First-principles data

Compound	Space group	System	Method	Work function [eV]
Lu4AlN3	P63/mmc	(10-10) surface	r2SCAN	2.87
orthorhombic V$_{3}$TaC	Pnma	(1 0 1)-oriented surface	PBEsol	3.88
monoclinic OsGe$_{2}$	C2/m	(1 1 1)-oriented surface	r2SCAN	4.84
tetragonal SnGa$_{3}$Ba	I4mm	(1 0 0)-oriented surface	r2SCAN	3.64
cubic CdOsSc$_{2}$	Fm$\bar{3}$m	(1 0 0)-oriented surface	r2SCAN	3.38
monoclinic TiHf$_{2}$N$_{2}$	C2/m	(2 0 $\bar{1}$)-oriented surface	r2SCAN	3.07
Zr4CuGe	P4/mcc	(001) surface	r2SCAN	4.14
tetragonal Zn$_{4}$Pt$_{2}$Th	P4$_{2}$/mnm	(3 0 1)-oriented surface	r2SCAN	3.70
tetragonal In$_{3}$ZnBa	I4mm	(1 0 0)-oriented surface	r2SCAN	3.59
monoclinic GaCoFe$_{3}$	Cm	(0 1 0)-oriented surface	r²SCAN+rVV10	4.83
tetragonal Pt$_{9}$Mn$_{2}$Sc	P4/mmm	(1 1 3)-oriented surface	r2SCAN	4.99
Ta4VSi3	I4/mcm	(211) surface	r2SCAN	4.35